Relaxed structures from a DFT study of HCOO adsorbed on Rh(111) precovered with 1.3 acac per nm²

They can include metastable forms and reference structures, such as a clean host or a free molecule. Learned potentials proposed many of the starting structures, and made any amorphous part.

A slab (C11H15O6Rh100), relaxed in rev-vdW-DF2 with the first 50 atoms held:
132
Lattice="13.4753 0 0 -6.7377 11.67 0 0 0 25" pbc="T T F"
Rh 0 1.556 6
Rh 2.695 1.556 6
Rh 5.39 1.556 6
Rh 8.085 1.556 6
Rh 10.78 1.556 6
Rh -1.347 3.89 6
Rh 1.348 3.89 6
Rh 4.043 3.89 6
Rh 6.738 3.89 6
Rh 9.433 3.89 6
Rh -2.695 6.224 6
Rh 0 6.224 6
Rh 2.695 6.224 6
Rh 5.39 6.224 6
Rh 8.085 6.224 6
Rh -4.043 8.558 6
Rh -1.347 8.558 6
Rh 1.348 8.558 6
Rh 4.043 8.558 6
Rh 6.738 8.558 6
Rh -5.39 10.892 6
Rh -2.695 10.892 6
Rh 0 10.892 6
Rh 2.695 10.892 6
Rh 5.39 10.892 6
Rh 1.348 0.778 8.2
Rh 4.043 0.778 8.2
Rh 6.738 0.778 8.2
Rh 9.433 0.778 8.2
Rh 12.128 0.778 8.2
Rh 0 3.112 8.2
Rh 2.695 3.112 8.2
Rh 5.39 3.112 8.2
Rh 8.085 3.112 8.2
Rh 10.78 3.112 8.2
Rh -1.347 5.446 8.2
Rh 1.348 5.446 8.2
Rh 4.043 5.446 8.2
Rh 6.738 5.446 8.2
Rh 9.433 5.446 8.2
Rh -2.695 7.78 8.2
Rh 0 7.78 8.2
Rh 2.695 7.78 8.2
Rh 5.39 7.78 8.2
Rh 8.085 7.78 8.2
Rh -4.043 10.114 8.2
Rh -1.347 10.114 8.2
Rh 1.348 10.114 8.2
Rh 4.043 10.114 8.2
Rh 6.738 10.114 8.2
Rh 1.339 2.328 10.349
Rh 4.044 2.336 10.347
Rh -1.352 6.997 10.345
Rh 4.043 7.01 10.35
Rh 0 9.34 10.35
Rh -4.048 11.664 10.35
Rh 10.787 0.008 10.411
Rh 6.745 2.333 10.351
Rh 9.438 2.338 10.368
Rh 12.111 2.319 10.363
Rh -0.004 4.662 10.351
Rh 2.693 4.671 10.351
Rh 5.401 4.673 10.353
Rh 8.108 4.667 10.418
Rh 10.782 4.661 10.357
Rh 1.319 6.989 10.395
Rh 6.751 7.002 10.376
Rh 9.429 6.975 10.394
Rh -2.7 9.329 10.352
Rh 2.702 9.345 10.367
Rh 5.413 9.328 10.406
Rh 8.086 9.328 10.356
Rh 6.734 11.643 10.419
Rh -1.374 11.657 10.396
Rh 1.362 11.665 10.381
Rh 0.019 1.591 12.512
Rh 2.708 1.615 12.512
Rh 5.387 1.58 12.523
Rh 8.047 1.56 12.51
Rh -1.312 3.886 12.544
Rh 1.373 3.897 12.513
Rh 4.049 3.901 12.524
Rh 6.716 3.881 12.525
Rh 2.685 6.22 12.524
Rh 5.358 6.209 12.515
Rh -2.666 6.301 12.53
Rh 4.03 8.52 12.508
Rh -4.024 8.57 12.529
Rh -1.317 8.605 12.504
Rh 1.349 8.561 12.523
Rh -0.015 10.902 12.524
Rh 10.789 1.585 12.576
Rh -0.01 6.241 12.609
Rh 8.093 6.225 12.578
Rh -2.711 10.919 12.608
Rh 2.669 10.874 12.591
Rh 5.394 10.886 12.597
Rh -5.377 10.974 12.554
Rh 9.448 3.889 12.695
Rh 6.753 8.547 12.709
O -1.457 5.944 14.258
O -4.165 10.592 14.257
C -1.676 4.591 14.49
C -4.355 9.234 14.49
O 10.572 1.911 14.584
C 10.339 4.304 14.631
O 7.904 6.514 14.604
C 7.668 8.916 14.65
O 2.845 10.809 14.675
O 5.124 10.884 14.688
C 9.816 2.978 14.791
C 7.158 7.586 14.818
H 9.74 5.121 15.055
H 7.066 9.726 15.084
H 8 1.88 15.188
H 0.317 4.24 15.244
H 5.336 6.494 15.199
H -2.34 8.905 15.202
C 3.977 10.886 15.23
C -0.724 3.994 15.503
C -3.375 8.662 15.489
C 8.554 2.748 15.584
H -0.841 2.903 15.551
H 7.905 3.635 15.583
C 5.898 7.349 15.612
H -3.479 7.572 15.56
H 5.252 8.236 15.634
H 3.969 10.939 16.336
H -0.944 4.423 16.498
H -3.572 9.11 16.481
H 8.836 2.51 16.626
H 6.186 7.088 16.647

A slab (C11H15O6Rh100), relaxed in rev-vdW-DF2 with the first 50 atoms held:
132
Lattice="13.4753 0 0 -6.7377 11.67 0 0 0 25" pbc="T T F"
Rh 0 1.556 6
Rh 2.695 1.556 6
Rh 5.39 1.556 6
Rh 8.085 1.556 6
Rh 10.78 1.556 6
Rh -1.347 3.89 6
Rh 1.348 3.89 6
Rh 4.043 3.89 6
Rh 6.738 3.89 6
Rh 9.433 3.89 6
Rh -2.695 6.224 6
Rh 0 6.224 6
Rh 2.695 6.224 6
Rh 5.39 6.224 6
Rh 8.085 6.224 6
Rh -4.043 8.558 6
Rh -1.347 8.558 6
Rh 1.348 8.558 6
Rh 4.043 8.558 6
Rh 6.738 8.558 6
Rh -5.39 10.892 6
Rh -2.695 10.892 6
Rh 0 10.892 6
Rh 2.695 10.892 6
Rh 5.39 10.892 6
Rh 1.348 0.778 8.2
Rh 4.043 0.778 8.2
Rh 6.738 0.778 8.2
Rh 9.433 0.778 8.2
Rh 12.128 0.778 8.2
Rh 0 3.112 8.2
Rh 2.695 3.112 8.2
Rh 5.39 3.112 8.2
Rh 8.085 3.112 8.2
Rh 10.78 3.112 8.2
Rh -1.347 5.446 8.2
Rh 1.348 5.446 8.2
Rh 4.043 5.446 8.2
Rh 6.738 5.446 8.2
Rh 9.433 5.446 8.2
Rh -2.695 7.78 8.2
Rh 0 7.78 8.2
Rh 2.695 7.78 8.2
Rh 5.39 7.78 8.2
Rh 8.085 7.78 8.2
Rh -4.043 10.114 8.2
Rh -1.347 10.114 8.2
Rh 1.348 10.114 8.2
Rh 4.043 10.114 8.2
Rh 6.738 10.114 8.2
Rh 1.343 2.328 10.345
Rh -1.345 6.999 10.345
Rh -2.698 9.335 10.346
Rh 8.087 0.003 10.371
Rh 4.015 2.318 10.397
Rh 6.737 2.334 10.353
Rh 9.446 2.333 10.375
Rh 12.126 2.307 10.394
Rh -0.002 4.665 10.353
Rh 2.693 4.673 10.351
Rh 5.397 4.67 10.353
Rh 8.109 4.652 10.39
Rh 10.784 4.658 10.355
Rh -4.027 6.984 10.386
Rh 1.319 7.005 10.424
Rh 4.04 7.006 10.353
Rh 6.746 7.012 10.389
Rh 0.004 9.341 10.369
Rh 2.689 9.335 10.368
Rh 5.392 9.341 10.368
Rh 8.067 9.322 10.364
Rh -4.043 11.665 10.351
Rh -1.334 11.667 10.379
Rh 4.061 11.665 10.414
Rh 6.739 11.663 10.356
Rh 0.029 1.628 12.533
Rh 5.378 1.572 12.523
Rh 8.057 1.568 12.513
Rh -1.336 3.898 12.533
Rh 1.38 3.934 12.504
Rh 4.056 3.911 12.53
Rh 6.727 3.897 12.526
Rh 2.701 6.223 12.526
Rh 5.383 6.209 12.525
Rh 8.09 6.218 12.521
Rh 4.032 8.543 12.508
Rh -4.038 8.577 12.512
Rh -1.37 8.597 12.496
Rh -5.358 10.879 12.541
Rh -2.686 10.898 12.509
Rh 2.705 10.9 12.505
Rh 2.683 1.572 12.609
Rh 10.792 1.559 12.581
Rh -0.027 6.236 12.597
Rh -2.697 6.299 12.556
Rh 6.746 8.547 12.602
Rh 1.35 8.569 12.601
Rh 0.002 10.915 12.605
Rh 9.438 3.896 12.723
Rh 5.412 10.883 12.69
O 1.233 1.249 14.26
O -1.488 5.918 14.26
C -1.679 4.561 14.495
C -5.721 11.565 14.491
O 10.576 1.843 14.607
O 6.479 8.866 14.607
C 6.295 11.275 14.632
C 10.343 4.244 14.663
O 1.237 8.76 14.695
O 0.12 10.749 14.703
C 9.83 2.913 14.827
C 5.757 9.955 14.807
H 12.436 0.426 15.054
H 9.756 5.05 15.125
H 8.008 1.816 15.204
H 0.337 4.238 15.206
H 3.897 8.921 15.19
C 0.67 9.747 15.248
H -3.724 11.204 15.234
C -0.697 3.99 15.493
H -4.891 9.876 15.55
C -4.766 10.966 15.499
C 8.569 2.672 15.617
H -0.798 2.9 15.56
H 7.917 3.555 15.641
C 4.483 9.765 15.591
H 3.868 10.676 15.591
H 0.659 9.735 16.355
H -0.896 4.434 16.486
H -4.978 11.398 16.495
H 4.752 9.512 16.633
H 8.856 2.407 16.651

A slab (C11H15O6Rh100), relaxed in rev-vdW-DF2 with the first 50 atoms held:
132
Lattice="13.4753 0 0 -6.7377 11.67 0 0 0 25" pbc="T T F"
Rh 0 1.556 6
Rh 2.695 1.556 6
Rh 5.39 1.556 6
Rh 8.085 1.556 6
Rh 10.78 1.556 6
Rh -1.347 3.89 6
Rh 1.348 3.89 6
Rh 4.043 3.89 6
Rh 6.738 3.89 6
Rh 9.433 3.89 6
Rh -2.695 6.224 6
Rh 0 6.224 6
Rh 2.695 6.224 6
Rh 5.39 6.224 6
Rh 8.085 6.224 6
Rh -4.043 8.558 6
Rh -1.347 8.558 6
Rh 1.348 8.558 6
Rh 4.043 8.558 6
Rh 6.738 8.558 6
Rh -5.39 10.892 6
Rh -2.695 10.892 6
Rh 0 10.892 6
Rh 2.695 10.892 6
Rh 5.39 10.892 6
Rh 1.348 0.778 8.2
Rh 4.043 0.778 8.2
Rh 6.738 0.778 8.2
Rh 9.433 0.778 8.2
Rh 12.128 0.778 8.2
Rh 0 3.112 8.2
Rh 2.695 3.112 8.2
Rh 5.39 3.112 8.2
Rh 8.085 3.112 8.2
Rh 10.78 3.112 8.2
Rh -1.347 5.446 8.2
Rh 1.348 5.446 8.2
Rh 4.043 5.446 8.2
Rh 6.738 5.446 8.2
Rh 9.433 5.446 8.2
Rh -2.695 7.78 8.2
Rh 0 7.78 8.2
Rh 2.695 7.78 8.2
Rh 5.39 7.78 8.2
Rh 8.085 7.78 8.2
Rh -4.043 10.114 8.2
Rh -1.347 10.114 8.2
Rh 1.348 10.114 8.2
Rh 4.043 10.114 8.2
Rh 6.738 10.114 8.2
Rh -1.349 6.998 10.35
Rh 4.036 7.001 10.349
Rh -5.386 9.335 10.348
Rh 0.003 9.343 10.345
Rh 2.697 0.001 10.358
Rh 5.394 0.023 10.365
Rh 8.107 0 10.379
Rh 10.784 0.015 10.405
Rh 1.367 2.314 10.386
Rh 4.038 2.325 10.372
Rh 6.731 2.327 10.383
Rh 9.44 2.341 10.368
Rh 12.124 2.319 10.37
Rh -2.692 4.669 10.36
Rh -0.003 4.654 10.354
Rh 2.691 4.659 10.352
Rh 5.394 4.66 10.353
Rh 8.111 4.653 10.386
Rh -4.027 7.021 10.43
Rh 1.318 6.983 10.395
Rh 6.748 6.994 10.353
Rh -2.692 9.343 10.351
Rh 2.694 9.342 10.363
Rh 5.389 9.346 10.367
Rh 6.743 11.655 10.412
Rh 0.018 1.567 12.515
Rh 8.071 1.558 12.505
Rh -1.322 3.884 12.549
Rh 1.366 3.891 12.518
Rh 4.044 3.921 12.515
Rh 6.735 3.91 12.524
Rh 2.684 6.215 12.525
Rh 5.38 6.214 12.522
Rh 8.068 6.224 12.526
Rh 4.03 8.512 12.501
Rh 6.7 8.515 12.509
Rh -1.321 8.592 12.501
Rh 1.344 8.553 12.519
Rh -5.446 10.853 12.55
Rh -2.67 10.888 12.535
Rh 0.007 10.884 12.508
Rh 5.4 1.559 12.592
Rh 10.789 1.582 12.577
Rh -0.014 6.229 12.609
Rh -2.691 6.314 12.556
Rh -4.068 8.585 12.604
Rh 2.679 10.867 12.595
Rh 5.378 10.874 12.589
Rh 2.701 1.551 12.722
Rh 9.44 3.907 12.707
O -1.477 5.928 14.264
O -4.502 9.995 14.253
C -1.695 4.576 14.496
C -3.424 10.842 14.489
O 5.046 1.598 14.614
O 10.569 1.896 14.588
C 10.321 4.284 14.65
C 2.854 0.586 14.658
O 2.881 10.759 14.674
O 5.161 10.849 14.671
C 3.751 1.692 14.844
C 9.805 2.953 14.801
H 1.862 0.682 15.12
H 9.738 5.095 15.105
H 7.986 1.839 15.162
H 3.741 3.813 15.243
H -2.141 9.261 15.213
C 4.021 10.823 15.221
H 0.295 4.26 15.254
H -0.838 2.894 15.549
C -0.74 3.987 15.512
C -2.433 10.286 15.488
H -1.537 10.919 15.539
C 8.538 2.699 15.579
H 7.877 3.576 15.594
C 3.324 2.882 15.664
H 2.232 2.968 15.729
H 4.023 10.837 16.328
H -0.97 4.404 16.51
H -2.908 10.255 16.486
H 8.814 2.436 16.616
H 3.738 2.763 16.681
